Relaxed structures from a DFT study of these cases:
- a Ga vacancy with added H near the interface of Al2O3 on GaN(0001)
- a Ga vacancy near the interface of Al2O3 on GaN(0001)

They can include metastable forms and reference structures, such as a clean host or a free molecule. Learned potentials proposed many of the starting structures, and made any amorphous part.

A periodic cell (Al52Ga74H5N75O79, charge +2), relaxed in r2SCAN:
285
Lattice="11.4785 0 0 -0.4415 11.47 0 -0.3313 -0.3754 23.6772" pbc="T T T"
N 7.867 5.503 0.045
N 0.798 10.097 0.032
N 8.745 2.464 0.115
N 2.531 4.012 0.076
N 10.958 4.792 0.126
N 6.54 0.18 0.227
N 0.337 1.697 0.187
N 4.751 6.271 0.167
N 1.687 7.071 0.247
N 6.964 8.558 0.151
N 3.908 9.373 0.188
N 10.049 7.839 0.29
N 9.156 10.896 0.28
Ga 5.161 1.491 0.663
Ga 2.16 2.202 0.689
Ga 7.359 3.745 0.671
Ga 4.313 4.478 0.747
Ga 2.546 10.636 0.733
Ga 8.3 0.738 0.842
Ga 10.478 3.018 0.765
Ga 1.228 5.253 0.792
Ga 9.58 6.013 0.797
Ga 6.556 6.756 0.768
Ga 3.483 7.581 0.809
Ga 0.344 8.367 0.821
Ga 5.672 9.836 0.818
Ga 10.967 11.345 0.783
Ga 8.684 9.09 0.874
N 5.181 1.456 2.659
N 2.106 2.219 2.666
N 10.496 2.988 2.722
N 7.389 3.742 2.676
N 4.301 4.504 2.714
N 1.223 5.281 2.74
N 6.523 6.799 2.733
N 2.534 10.636 2.705
N 10.946 11.389 2.732
N 8.279 0.705 2.774
N 9.606 6.027 2.752
N 3.431 7.575 2.751
N 0.348 8.344 2.761
N 8.714 9.101 2.8
N 5.643 9.868 2.758
Ga 3.428 0.953 3.323
Ga 0.35 1.71 3.344
Ga 5.634 3.227 3.325
Ga 6.499 0.196 3.359
Ga 8.719 2.496 3.359
Ga 2.542 3.994 3.351
Ga 10.938 4.766 3.378
Ga 7.835 5.512 3.355
Ga 4.755 6.287 3.353
Ga 1.667 7.062 3.385
Ga 10.052 7.817 3.376
Ga 6.948 8.58 3.397
Ga 3.866 9.367 3.357
Ga 0.787 10.125 3.384
Ga 9.17 10.892 3.382
N 6.492 0.196 5.316
N 3.408 0.96 5.288
N 0.334 1.716 5.305
N 8.72 2.486 5.32
N 5.624 3.241 5.293
N 2.522 4.011 5.317
N 10.93 4.774 5.337
N 7.831 5.534 5.312
N 4.737 6.311 5.313
N 1.649 7.069 5.337
N 10.044 7.826 5.325
N 6.939 8.603 5.346
N 3.848 9.373 5.316
N 0.762 10.127 5.337
N 9.157 10.893 5.332
Ga 8.264 0.697 5.946
Ga 5.165 1.467 5.943
Ga 7.387 3.756 5.943
Ga 4.298 4.521 5.92
Ga 6.509 6.811 5.947
Ga 2.527 10.652 5.925
Ga 11.363 -0.067 5.988
Ga 2.09 2.228 5.954
Ga 10.486 2.988 5.956
Ga 1.206 5.294 5.988
Ga 9.592 6.05 5.961
Ga 3.41 7.589 5.956
Ga 0.317 8.35 6.003
Ga 8.721 9.1 5.955
Ga 5.611 9.885 5.961
N 11.272 0.025 7.893
N 8.238 0.688 7.902
N 5.134 1.465 7.897
N 2.086 2.239 7.921
N 10.482 2.998 7.916
N 7.385 3.751 7.896
N 4.296 4.533 7.867
N 9.573 6.038 7.915
N 6.513 6.826 7.895
N 3.4 7.596 7.914
N 0.292 8.234 7.905
N 8.728 9.092 7.91
N 5.59 9.894 7.921
N 2.558 10.672 7.881
N 1.199 5.299 7.965
H 1.613 10.387 8.157
Ga 8.712 2.464 8.524
Ga 5.608 3.246 8.502
Ga 2.56 4.015 8.539
Ga 4.744 6.319 8.491
Ga 6.95 8.624 8.513
Ga 9.155 10.875 8.523
Ga 6.467 0.215 8.561
Ga 3.39 0.963 8.599
Ga 0.337 1.715 8.562
Ga 10.888 4.789 8.573
Ga 7.816 5.54 8.553
Ga 1.652 7.119 8.608
Ga 10.057 7.822 8.592
Ga 3.83 9.368 8.564
N 5.595 3.258 10.428
N 4.75 6.344 10.414
N 6.97 8.677 10.448
N 6.428 0.264 10.515
N 8.709 2.459 10.462
N 2.582 4.002 10.496
N 10.856 4.771 10.547
N 7.788 5.534 10.515
N 3.781 9.4 10.514
N 9.145 10.885 10.484
N 3.341 0.916 10.556
N 0.324 1.713 10.556
N 1.66 7.072 10.601
N 10.046 7.76 10.554
Ga 11.297 -0.049 11.03
Ga 7.358 3.724 11.045
Ga 1.203 5.231 11.018
Ga 10.429 2.974 11.128
Ga 4.36 4.577 11.074
Ga 6.49 6.871 11.061
Ga 3.465 7.596 11.13
Ga 8.756 9.109 11.118
Ga 5.611 9.923 11.056
Ga 8.22 0.694 11.167
Ga 5.094 1.547 11.195
Ga 2.103 2.248 11.192
Ga 9.501 6.015 11.28
Ga 0.265 8.149 11.398
Ga 2.565 10.647 11.359
N 0.666 10.075 11.493
H 8.313 0.583 12.694
O 1.096 4.992 12.842
O 6.62 7.355 12.823
O 0.069 10.601 12.832
O 7.298 3.345 12.862
O 4.79 4.791 12.901
O 3.903 7.5 12.916
O 9.148 8.933 12.939
O 5.42 9.941 12.882
O 4.705 2.007 12.961
O 1.828 2.429 13.015
O 10.374 2.983 13.053
O 9.059 6.111 13.151
O 2.699 10.852 13.213
O 0.219 7.767 13.275
Al 8.166 7.643 13.66
Al 5.604 3.333 13.757
Al 0.497 3.536 13.786
Al 5.356 8.318 13.823
Al 8.709 2.887 13.879
Al 4.048 6.042 13.938
Al 0.86 6.29 14.005
Al 4.31 10.804 13.974
Al 10.588 9.021 14.215
Al 1.271 11.15 14.386
Al 2.896 2.402 14.466
O 8.633 1.302 14.72
O -0.284 5.16 14.848
O 2.461 6.151 14.777
O 7.018 8.577 14.848
Al 9.354 5.696 14.944
O 5.508 0.501 15.008
O 0.372 0.74 14.966
O 4.128 3.631 15
O 4.362 9.374 15.012
O 5.13 6.818 15.062
O 9.689 7.597 15.137
O 6.652 2.971 15.224
O 8.975 3.98 15.184
O 0.714 9.624 15.231
O 9.472 10.219 15.18
Al 10.132 0.487 15.324
O 2.985 0.794 15.309
O 1.381 3.104 15.322
Al 7.019 1.169 15.592
O 7.562 5.921 15.663
Al 7.988 9.617 15.941
Al 6.532 7.291 16.149
Al 7.471 4.199 16.303
Al 4.485 0.854 16.53
Al 2.446 6.493 16.517
O 7.263 11.073 16.527
Al 0.672 1.952 16.583
Al 4.351 3.973 16.736
Al -0.132 5.055 16.654
Al 4.108 9.145 16.7
O 10.379 1.441 16.767
O 0.75 6.528 16.837
O 2.612 8.219 16.821
Al 0.989 9.067 16.902
O 9.749 5.795 16.965
Al 9.632 7.578 17.081
O 7.988 8.257 17.089
O 6.162 1.423 17.207
O 3.844 2.387 17.318
O 5.936 4.528 17.373
O 3.23 5.215 17.431
O 5.351 8.022 17.365
O 10.771 8.897 17.434
O 0.034 3.536 17.5
O 3.989 10.751 17.462
O 8.527 3.788 17.774
O 1.508 1.319 18.031
Al 9.613 2.436 17.988
Al 7.172 0.346 18.065
O 1.565 9.832 18.471
O 8.542 1.16 18.704
Al 9.078 5.319 18.705
Al 3.387 2.338 19.024
O 9.708 7.198 18.997
Al 5.085 7.665 19.084
Al 10.287 9.313 19.123
Al 1.545 -0.027 19.177
Al 5.915 4.641 19.204
O 5.923 10.788 19.245
O -0.616 11.015 19.314
Al 0.334 3.455 19.384
O 2.162 3.65 19.36
O 10.735 4.948 19.439
Al 2.933 5.316 19.381
O 4.658 5.999 19.434
O 1.676 6.637 19.44
O 3.757 8.808 19.415
O 8.692 10.111 19.356
Al 4.108 10.652 19.367
O 10.592 2.181 19.481
O 3.406 0.606 19.592
Al 9.879 0.499 19.68
O 4.858 3.268 19.692
O 7.555 5.198 19.709
Al 1.951 8.44 19.657
Al -0.188 6.658 19.824
O 6.514 8.086 19.945
Al 7.124 9.681 19.87
O 0.118 8.493 20.082
O 1.594 -0.283 21.127
O 0.543 3.615 21.312
O 3.047 5.138 21.302
O 3.987 10.622 21.321
O 9.331 0.633 21.408
O 6.742 2.074 21.358
O 3.42 2.287 21.54
O 5.819 4.776 21.545
O 2.046 8.645 21.473
Al 5.262 2.943 21.572
O 8.972 3.855 21.583
O 10.786 6.311 21.558
O 7.245 9.76 21.64
Al 3.171 0.457 21.667
Al 7.614 5.133 21.653
O 8.029 6.92 21.731
O 4.834 7.645 21.741
O 10.033 9.265 21.74
Al 0.481 9.597 21.757
Al 8.359 2.133 21.9
Al 2.242 3.641 21.86
Al 10.617 4.513 21.918
Al 6.638 8.069 21.888
Al 4.484 5.898 21.978
Al 3.67 9.005 22.01
Al 9.636 7.528 22.139
Al 8.769 10.48 22.136
H -0.017 1.304 22.842
H 6.246 -0.224 22.882
H 1.354 6.722 22.904
N 3.095 0.519 23.647
N 5.264 2.873 23.654

A periodic cell (Al52Ga74H5N75O79, net moment 2 μB), relaxed in r2SCAN:
285
Lattice="11.4785 0 0 -0.4415 11.47 0 -0.3313 -0.3754 23.6772" pbc="T T T"
N 7.865 5.502 0.036
N 0.796 10.093 0.028
N 8.743 2.462 0.106
N 2.529 4.012 0.076
N 10.957 4.791 0.12
N 6.965 8.558 0.146
N 6.543 0.178 0.224
N 0.338 1.694 0.181
N 4.752 6.269 0.164
N 1.687 7.067 0.245
N 3.909 9.37 0.185
N 10.048 7.837 0.287
N 9.156 10.893 0.279
Ga 5.164 1.489 0.668
Ga 2.16 2.2 0.694
Ga 7.359 3.743 0.673
Ga 4.315 4.474 0.749
Ga 2.547 10.633 0.736
Ga 8.302 0.737 0.847
Ga 10.477 3.014 0.765
Ga 1.227 5.248 0.798
Ga 9.579 6.008 0.801
Ga 6.559 6.755 0.77
Ga 3.484 7.577 0.812
Ga 0.345 8.362 0.827
Ga 5.674 9.834 0.821
Ga 10.968 11.344 0.789
Ga 8.687 9.088 0.881
N 5.191 1.45 2.655
N 2.114 2.212 2.66
N 10.504 2.979 2.714
N 7.399 3.735 2.671
N 4.31 4.496 2.71
N 1.229 5.27 2.739
N 9.614 6.02 2.749
N 6.533 6.793 2.729
N 3.439 7.567 2.747
N 2.543 10.63 2.699
N 10.956 11.383 2.728
N 8.29 0.698 2.772
N 0.356 8.336 2.761
N 8.724 9.096 2.801
N 5.653 9.862 2.756
Ga 3.435 0.948 3.328
Ga 5.643 3.221 3.33
Ga 6.51 0.192 3.366
Ga 0.357 1.705 3.352
Ga 8.73 2.489 3.369
Ga 2.55 3.983 3.357
Ga 10.944 4.754 3.385
Ga 7.842 5.504 3.358
Ga 4.765 6.279 3.356
Ga 1.676 7.049 3.386
Ga 10.059 7.808 3.383
Ga 6.958 8.575 3.404
Ga 3.872 9.363 3.359
Ga 0.796 10.122 3.389
Ga 9.182 10.89 3.393
N 6.517 0.186 5.315
N 3.425 0.952 5.281
N 0.353 1.703 5.3
N 8.744 2.472 5.324
N 5.645 3.229 5.291
N 2.541 3.993 5.316
N 10.944 4.754 5.338
N 7.85 5.52 5.311
N 4.759 6.297 5.31
N 1.664 7.048 5.335
N 10.062 7.811 5.332
N 6.966 8.593 5.346
N 3.868 9.357 5.307
N 0.784 10.112 5.332
N 9.185 10.882 5.333
Ga 5.182 1.452 5.946
Ga 7.41 3.738 5.948
Ga 4.316 4.505 5.923
Ga 6.531 6.799 5.947
Ga 3.431 7.574 5.946
Ga 2.539 10.64 5.942
Ga -0.082 -0.076 6.009
Ga 8.294 0.68 5.963
Ga 2.103 2.207 5.966
Ga 10.515 2.962 5.98
Ga 1.225 5.266 5.985
Ga 9.612 6.028 5.962
Ga 0.345 8.333 5.955
Ga 8.747 9.099 5.969
Ga 5.629 9.874 5.957
N 2.697 10.695 7.844
N 11.349 -0.024 7.902
N 8.283 0.667 7.914
N 5.175 1.465 7.894
N 2.097 2.22 7.93
N 10.521 2.971 7.94
N 7.417 3.743 7.898
N 4.313 4.52 7.869
N 9.608 6.03 7.915
N 6.542 6.816 7.894
N 3.424 7.576 7.901
N 0.33 8.266 7.917
N 8.762 9.092 7.922
N 5.627 9.88 7.908
N 1.216 5.277 7.96
H 0.52 9.227 8.219
Ga 6.504 0.208 8.549
Ga 8.744 2.448 8.53
Ga 5.637 3.244 8.499
Ga 2.569 3.988 8.538
Ga 4.771 6.304 8.486
Ga 6.979 8.619 8.512
Ga 3.406 0.956 8.59
Ga 0.356 1.648 8.611
Ga 10.904 4.755 8.576
Ga 7.844 5.528 8.551
Ga 1.69 7.059 8.589
Ga 10.042 7.792 8.594
Ga 3.851 9.354 8.552
Ga 9.229 10.881 8.565
N 5.63 3.259 10.426
N 4.778 6.326 10.411
N 6.994 8.664 10.445
N 6.477 0.251 10.5
N 3.394 0.929 10.545
N 8.736 2.454 10.473
N 2.601 3.975 10.504
N 7.812 5.532 10.515
N 10.066 7.747 10.545
N 3.851 9.374 10.49
N 9.205 10.888 10.52
N 0.345 1.649 10.622
N 10.874 4.749 10.555
N 1.696 7.025 10.569
N 0.799 9.995 10.92
Ga 7.39 3.718 11.045
Ga 1.224 5.206 11.007
Ga 10.469 2.934 11.13
Ga 4.377 4.56 11.066
Ga 6.512 6.868 11.065
Ga 3.488 7.586 11.098
Ga 8.777 9.113 11.094
Ga 5.641 9.921 11.052
Ga 8.269 0.674 11.166
Ga 5.145 1.53 11.168
Ga 2.12 2.216 11.208
Ga 2.579 10.628 11.242
Ga -0.11 -0.152 11.272
Ga 9.527 6.011 11.275
Ga 0.321 8.174 11.307
H 8.307 0.618 12.701
O 1.102 5.023 12.841
O 6.597 7.377 12.831
O 4.797 1.951 12.941
O 7.318 3.378 12.873
O 4.773 4.783 12.909
O 3.886 7.503 12.898
O 9.092 8.963 12.923
O 5.364 9.979 12.873
O 1.835 2.453 13.051
O 10.389 3.001 13.074
O 9.04 6.129 13.137
O -0.225 10.715 13.084
O 2.601 10.864 13.129
O 0.22 7.83 13.205
Al 5.606 3.32 13.739
Al 8.154 7.672 13.661
Al 0.5 3.582 13.789
Al 5.314 8.362 13.806
Al 8.726 2.904 13.879
Al 4.03 6.058 13.925
Al 4.214 10.868 13.937
Al 0.841 6.356 13.96
Al 10.58 9.196 14.085
Al 1.156 11.167 14.32
Al 2.838 2.422 14.537
O 8.64 1.333 14.747
O -0.295 5.221 14.831
O 2.433 6.191 14.77
Al 9.34 5.732 14.919
O 6.977 8.613 14.852
O 5.516 0.479 15.014
O 4.114 3.62 14.997
O 4.28 9.408 14.977
O 0.396 0.802 15.143
O 5.094 6.846 15.061
O 9.653 7.625 15.107
O 6.64 2.983 15.228
O 8.973 4.011 15.185
O 0.719 9.652 15.237
O 9.445 10.249 15.211
O 3.008 0.783 15.263
Al 10.13 0.508 15.365
O 1.349 3.16 15.364
Al 7.011 1.18 15.59
O 7.535 5.94 15.656
Al 7.964 9.639 15.942
Al 6.508 7.315 16.129
Al 7.461 4.22 16.292
Al 4.482 0.851 16.506
Al 2.421 6.496 16.516
Al 0.622 1.97 16.628
Al -0.159 5.055 16.634
O 7.249 11.094 16.55
Al 4.348 3.975 16.729
Al 4.075 9.159 16.666
O 10.323 1.432 16.842
O 2.584 8.224 16.841
O 0.746 6.487 16.9
Al 0.982 9.122 16.893
O 9.731 5.824 16.961
Al 9.626 7.61 17.025
O 7.974 8.273 17.085
O 6.142 1.441 17.207
O 3.818 2.385 17.292
O 5.33 8.052 17.35
O 5.926 4.533 17.373
O 3.234 5.224 17.421
O 10.774 8.906 17.434
O -0.024 3.544 17.511
O 3.972 10.757 17.456
O 8.503 3.819 17.775
Al 9.566 2.461 18.026
Al 7.146 0.37 18.075
O 1.499 1.386 18.104
O 1.56 9.865 18.477
Al 9.062 5.361 18.696
O 8.493 1.191 18.755
Al 3.32 2.336 18.986
O 9.701 7.228 19
Al 5.073 7.681 19.066
Al 10.268 9.305 19.118
Al 1.528 -0.012 19.205
Al 5.897 4.646 19.203
O 5.904 10.798 19.247
O 2.135 3.68 19.346
O 8.677 10.125 19.346
O -0.633 11.021 19.314
Al 0.31 3.469 19.387
O 10.711 4.964 19.446
Al 2.928 5.326 19.375
O 4.65 6.016 19.426
O 3.747 8.817 19.418
Al 4.088 10.659 19.357
O 10.562 2.197 19.508
O 1.676 6.648 19.457
O 3.396 0.613 19.595
Al 9.858 0.503 19.678
O 4.816 3.279 19.676
O 7.539 5.215 19.706
Al 1.944 8.452 19.651
Al -0.193 6.67 19.814
O 6.501 8.097 19.935
Al 7.11 9.691 19.863
O 0.116 8.507 20.077
O 1.581 -0.272 21.134
O 6.733 2.089 21.341
O 0.537 3.627 21.31
O 3.045 5.141 21.3
O 3.977 10.627 21.319
O 9.32 0.631 21.41
O 3.404 2.293 21.543
O 5.809 4.779 21.53
O 2.041 8.657 21.469
Al 5.244 2.946 21.561
O 8.964 3.861 21.578
O 10.786 6.322 21.555
O 7.238 9.764 21.632
Al 3.166 0.464 21.674
Al 7.606 5.137 21.652
O 8.024 6.926 21.723
O 4.83 7.648 21.739
O 10.024 9.267 21.732
Al 0.475 9.598 21.761
Al 8.349 2.136 21.896
Al 2.235 3.649 21.867
Al 10.609 4.523 21.917
Al 6.633 8.073 21.887
Al 4.479 5.902 21.98
Al 3.666 9.01 22.009
Al 9.631 7.53 22.139
Al 8.762 10.481 22.14
H -0.016 1.299 22.836
H 6.248 -0.227 22.88
H 1.351 6.717 22.902
N 3.096 0.517 23.644
N 5.263 2.872 23.644

A periodic cell (Al52Ga74H5N75O79, charge +4), relaxed in r2SCAN:
285
Lattice="11.4785 0 0 -0.4415 11.47 0 -0.3313 -0.3754 23.6772" pbc="T T T"
N 7.874 5.49 0.04
N 0.815 10.084 0.037
N 8.757 2.45 0.1
N 2.541 4.008 0.082
N 10.968 4.786 0.139
N 6.56 0.168 0.245
N 0.353 1.693 0.183
N 4.768 6.261 0.176
N 6.981 8.55 0.163
N 3.931 9.359 0.217
N 1.705 7.057 0.251
N 10.054 7.83 0.277
N 9.175 10.897 0.259
Ga 5.185 1.482 0.67
Ga 2.175 2.197 0.685
Ga 7.371 3.733 0.665
Ga 4.328 4.469 0.749
Ga 2.566 10.626 0.733
Ga 8.321 0.728 0.845
Ga 10.485 3.009 0.763
Ga 1.239 5.245 0.802
Ga 9.584 6.007 0.799
Ga 6.572 6.749 0.777
Ga 3.498 7.568 0.823
Ga 0.352 8.345 0.807
Ga 5.694 9.827 0.841
Ga 10.981 11.341 0.77
Ga 8.704 9.092 0.87
N 5.203 1.457 2.67
N 2.125 2.224 2.662
N 10.505 2.986 2.722
N 7.403 3.738 2.677
N 4.318 4.508 2.721
N 1.232 5.274 2.748
N 6.537 6.805 2.747
N 0.352 8.322 2.748
N 2.552 10.64 2.709
N 10.962 11.393 2.728
N 8.302 0.7 2.786
N 9.611 6.024 2.756
N 3.442 7.578 2.769
N 8.731 9.111 2.809
N 5.657 9.87 2.789
Ga 3.443 0.964 3.305
Ga 0.367 1.723 3.317
Ga 5.648 3.233 3.325
Ga 2.558 3.997 3.346
Ga 0.796 10.103 3.319
Ga 6.522 0.201 3.368
Ga 8.732 2.496 3.36
Ga 10.944 4.764 3.374
Ga 7.841 5.51 3.354
Ga 4.77 6.293 3.356
Ga 1.677 7.052 3.377
Ga 10.054 7.811 3.368
Ga 6.967 8.586 3.409
Ga 3.875 9.373 3.358
Ga 9.193 10.898 3.383
N 6.53 0.208 5.345
N 3.422 0.982 5.289
N 0.366 1.732 5.299
N 8.739 2.485 5.338
N 5.635 3.251 5.304
N 2.542 4.022 5.323
N 10.935 4.768 5.348
N 7.832 5.537 5.321
N 4.749 6.338 5.329
N 1.656 7.06 5.339
N 10.04 7.819 5.336
N 0.772 10.078 5.273
N 6.963 8.631 5.377
N 3.84 9.403 5.353
N 9.222 10.908 5.379
Ga 2.487 10.684 5.831
Ga -0.018 -0.06 5.851
Ga 5.187 1.476 5.925
Ga 2.113 2.253 5.946
Ga 10.507 2.981 5.948
Ga 7.401 3.757 5.937
Ga 4.315 4.542 5.911
Ga 6.525 6.829 5.945
Ga 3.408 7.603 5.943
Ga 0.321 8.314 5.934
Ga 8.308 0.699 5.962
Ga 1.215 5.285 5.971
Ga 9.592 6.037 5.95
Ga 8.752 9.116 5.971
Ga 5.614 9.903 5.959
N 8.349 0.659 7.948
N 5.156 1.467 7.902
N 2.101 2.275 7.946
N 10.512 2.946 7.938
N 7.397 3.748 7.903
N 4.305 4.574 7.87
N 9.568 6.024 7.919
N 6.523 6.869 7.909
N 3.363 7.651 7.922
N 0.263 8.2 7.908
N 5.532 9.932 7.936
N 2.166 10.77 7.851
N -0.107 11.337 7.873
N 1.19 5.293 7.967
N 8.772 9.136 7.955
H 0.461 9.111 8.31
Ga 8.72 2.475 8.542
Ga 5.617 3.287 8.496
Ga 2.569 4.072 8.538
Ga 7.806 5.546 8.547
Ga 4.744 6.368 8.482
Ga 6.94 8.671 8.517
N 0.985 10.862 8.473
Ga 6.511 0.229 8.56
Ga 3.434 1.108 8.649
Ga 10.879 4.778 8.57
Ga 1.646 7.066 8.604
Ga 9.998 7.766 8.618
Ga 3.773 9.405 8.591
Ga 0.388 1.826 8.686
Ga 9.221 10.87 8.653
N 5.581 3.294 10.424
N 4.733 6.392 10.411
N 6.457 0.291 10.508
N 8.703 2.491 10.481
N 2.567 4.059 10.501
N 10.84 4.791 10.549
N 7.778 5.571 10.514
N 6.971 8.74 10.457
N 3.747 9.464 10.527
N 3.338 0.966 10.578
N 0.323 1.707 10.642
N 1.635 7.132 10.605
N 10.047 7.797 10.585
N 9.264 10.933 10.593
Ga 7.344 3.762 11.046
Ga 1.18 5.285 11.016
Ga 6.48 6.916 11.034
Ga 4.35 4.618 11.07
Ga 3.444 7.635 11.124
Ga 8.76 9.147 11.149
Ga 5.6 9.973 11.075
Ga 8.241 0.725 11.17
Ga 5.13 1.568 11.185
Ga 2.098 2.32 11.221
Ga 10.417 3.002 11.152
Ga 9.489 6.035 11.293
Ga 2.506 10.698 11.33
Ga 0.26 8.224 11.421
O 0.692 10.1 11.387
Ga -0.166 0.024 11.514
H 8.307 0.586 12.697
O 1.015 5.106 12.834
O 6.565 7.408 12.793
O 7.248 3.382 12.858
O 4.704 4.775 12.921
O 3.865 7.557 12.912
O 5.369 10.022 12.906
O 4.769 1.916 12.958
O 1.769 2.557 13.025
O 9.133 8.96 12.985
O 10.319 3.006 13.074
O 9.004 6.136 13.159
O 2.592 10.935 13.25
O 0.191 7.878 13.321
O -0.057 0.101 13.538
Al 8.102 7.652 13.638
Al 5.547 3.312 13.757
Al 0.397 3.685 13.787
Al 5.318 8.356 13.84
Al 8.631 2.897 13.883
Al 4.004 6.086 13.916
Al 0.814 6.372 14.039
Al 4.245 10.858 13.998
Al 1.142 11.151 14.305
Al 10.471 8.955 14.358
Al 2.737 2.499 14.511
O 8.569 1.28 14.707
O -0.362 5.211 14.823
O 2.429 6.18 14.765
O 6.989 8.539 14.85
Al 10.136 0.421 14.92
O 4.091 3.556 15.023
Al 9.281 5.697 14.963
O 5.097 6.832 15.041
O 4.331 9.423 15.027
O 5.217 0.607 15.151
O 6.63 2.928 15.201
O 8.958 3.964 15.187
O 9.644 7.557 15.197
O 0.59 9.734 15.238
O 9.4 10.196 15.249
O 1.299 3.285 15.324
O 2.196 0.967 15.388
Al 6.93 1.14 15.568
O 7.516 5.865 15.69
Al 7.922 9.576 15.971
Al 6.498 7.249 16.156
O 10.812 1.348 16.279
Al 7.465 4.124 16.329
O 7.003 10.97 16.39
Al 2.425 6.492 16.52
Al 0.993 2.006 16.634
Al -0.161 5.008 16.629
Al 4.086 9.145 16.721
Al 4.656 0.881 16.831
Al 4.347 3.959 16.753
O 0.735 6.455 16.824
O 2.557 8.244 16.766
Al 0.97 9.138 16.917
O 9.715 5.749 17.021
O 7.948 8.222 17.112
Al 9.602 7.543 17.177
O 6.278 1.459 17.289
O 3.808 2.356 17.34
O 5.944 4.453 17.391
O 3.241 5.212 17.404
O 5.313 7.993 17.353
O 10.776 8.878 17.419
O -0.004 3.455 17.465
O 4.022 10.74 17.532
Al 9.873 2.313 17.683
O 8.608 3.595 17.705
Al 7.284 0.258 18.002
O 8.839 0.935 18.25
O 1.585 1.415 18.232
O 1.594 9.85 18.465
Al 9.086 5.083 18.681
O 9.763 7.284 19.034
Al 3.305 2.318 19.091
Al 5.094 7.645 19.085
Al 10.305 9.254 19.148
Al 5.902 4.607 19.234
O 6.005 10.799 19.246
Al 1.579 -0.055 19.256
O 2.131 3.699 19.34
O -0.577 10.974 19.299
O 10.596 2.131 19.364
Al 0.32 3.422 19.415
O 10.755 4.931 19.404
Al 2.936 5.323 19.391
O 4.663 5.981 19.417
O 1.697 6.647 19.416
O 3.783 8.805 19.411
O 8.714 10.082 19.35
Al 4.184 10.633 19.449
Al 9.915 0.463 19.598
O 3.479 0.571 19.628
O 4.816 3.25 19.689
O 7.58 5.11 19.666
Al 1.982 8.441 19.671
Al -0.172 6.651 19.817
O 6.525 8.059 19.938
Al 7.16 9.639 19.878
O 0.177 8.498 20.107
O 1.629 -0.304 21.144
O 9.302 0.625 21.315
O 6.756 2.087 21.313
O 0.53 3.576 21.314
O 3.05 5.133 21.308
O 4.043 10.598 21.361
O 3.387 2.278 21.513
O 5.829 4.769 21.506
O 10.801 6.289 21.546
O 2.091 8.635 21.488
Al 5.263 2.931 21.563
O 8.995 3.842 21.573
O 7.265 9.731 21.641
Al 3.203 0.44 21.692
Al 7.63 5.109 21.654
O 8.037 6.892 21.714
O 4.854 7.625 21.745
O 10.047 9.252 21.724
Al 0.507 9.566 21.766
Al 8.366 2.122 21.886
Al 2.235 3.641 21.877
Al 10.627 4.505 21.945
Al 6.654 8.046 21.902
Al 4.493 5.883 21.991
Al 3.703 8.983 22.048
Al 9.644 7.511 22.122
Al 8.786 10.48 22.109
H 0.003 1.308 22.838
H 6.263 -0.249 22.9
H 1.385 6.703 22.907
N 5.273 2.862 23.638
N 3.118 0.512 23.654
